When F replacing O (next to 2 Fe and 2 Ti) in Fe1 O5 Ti2 (No. 2) (1-in-20 replacement) is calculated with r2SCAN meta-GGA, the unit-cell parameter a is 5.123 Å, the cell length b is 5.700 Å, the c-axis lattice parameter is 7.096 Å, the average distance from the impurity site to the 4 nearest atoms is 2.230 Å and the relative change in volume per atom is 1.005 %.

When a (001)-oriented Ir2 Ni1 O6 surface (No. 136) (thickness t = 13.9 Å) is calculated with r2SCAN meta-GGA, the net magnetic moment μ is 0.34 μB per atom.

We ran DFT (PBEsol) on Cl2 K1 (No. 2) and found that its unit-cell parameter a is 4.333 Å, its cell length b is 4.426 Å, its c-axis lattice parameter is 10.04 Å, its calculated density is 1.946 g/cm3, its average distance from each atom to its closest neighbor is 2.655 Å and its average distance from K to its 7 nearest neighbors is 3.172 Å.

We ran r2SCAN+D3(BJ) on a (100)-oriented K2NiF4-type Ca2SiO4 surface (thickness t = 5.3 Å) and found that its conduction band minimum below the vacuum level is 1.44 eV.

When a (110)-oriented α-Li2O surface (thickness t = 11.3 Å) is calculated with r2SCAN meta-GGA, the specific surface energy is 1.09 J m⁻².

When Cu1 Sb1 Sr1 (No. 194) is calculated with HSE06 hybrid DFT, the density of states within about 0.4 eV of the Fermi energy is 0.075 states/eV per atom.

We ran v2-sregTM on Cu3 O4 Y1 (No. 223) and found that its density of states within about 0.4 eV of the Fermi energy is 0.396 states/eV per atom.

We ran r2SCAN meta-GGA on S substituting for P (next to 4 Ga) in In2Ga4P5As (R3) (1 in 10) and found that its ΔE_sub is 0.70 eV.

We ran DFT (PBEsol) on LaPt2PdSi2 (C2/m) and found that its density of states within about 0.4 eV of the Fermi energy is 0.488 states/eV per atom.

We ran r2SCAN meta-GGA on a neutral Mg-on-Rh antisite defect in Au1 Mg2 Rh1 (No. 123) (32-atom host supercell, chemical potentials taken from the elemental phases) and found that its energy of formation is 1.24 eV.

When ordered SnS0.25Se1.75 (No. 8) is calculated with rVV10 (remark: doubtful: the gap is so narrow that the bands may be inverted), the m_e* is 0.26 m₀.

When Mo4 V1 (No. 166) is calculated with r2SCAN+SOC, the density of states within about 0.2 eV of the Fermi energy is 0.501 states/eV per atom.